DFT results

- dried amorphous SiO2, with strained, exposed Si and 1.4 free OH per nm², surface O atom (bonded to Si, and to Hf of the adsorbate; 0.9 Å below the adsorbate-free surface's top heavy atom; one of 3 alike) beside reacted Hf(NEtMe)4 (split into C6H16HfN2 (on O and Si) and 2 × C3H8N (on Si)), coverage 0.69 per nm²: r²SCAN ΔSCF on r²SCAN+rVV10 geometries (remark: its lab check passed, but had no case like this; one small patch, and a learned potential made the glass; the surface is metastable, as it has a lower form; other products may be lower) O 1s core-electron binding energy (CEBE) from the adsorbate-free substrate's vacuum level on a scale anchored to one measured line 536.30 eV, O 1s core-level shift with respect to the substrate line -1.87 eV, O 1s XPS shift due to initial-state effects, measured from the substrate's own peak -1.10 eV, O 1s core-level shift from the substrate line (final-state part only) -0.77 eV
- surface-hydroxylated m-HfO$_2$($\bar{1}$11) (2.3 OH_t and 2.3 OH_br per nm²), surface O atom (bonded to 2 H and Hf; donating an H bond to O; 0.1 Å above the adsorbate-free surface's top heavy atom) beside intact adsorbed AlEt3, coverage = 0.76/nm2: HSE06 ΔSCF on r²SCAN+rVV10 geometries (remark: its lab check passed, but had no case like this; a bond of the surface opens) O 1s core-electron binding energy (CEBE) from the adsorbate-free substrate's vacuum level on a scale anchored to one measured line 538.61 eV, O 1s core-level shift with respect to the substrate line 3.42 eV
- bare α-Al2O3(0001), O atom (in C2H3O2; bonded to C, and to Al of the surface) of reacted acetic acid (split into C2H3O2 (on Al) and H (on O)), coverage 0.73 per nm²: r²SCAN ΔSCF on r²SCAN+rVV10 geometries (remark: other products may be lower) O 1s core-electron binding energy (CEBE) from the adsorbate-free substrate's vacuum level on a scale anchored to one measured line 537.59 eV, O 1s core-level shift with respect to the substrate line 2.25 eV, O 1s XPS shift due to initial-state effects, measured from the substrate's own peak 1.43 eV, O 1s core-level shift from the substrate line (final-state part only) 0.82 eV